First-principles data

Calculations on AuCuF6 (space group R-3) with DFT-PBEsol yield an energy of formation of -1.2 eV/atom.

Calculations on Nb2Pd3Ag (space group P4mm) with DFT-HSE06 (remark: doubtful: it includes the strain energy of another functional's geometry) yield an energy of formation of -0.3 eV/atom.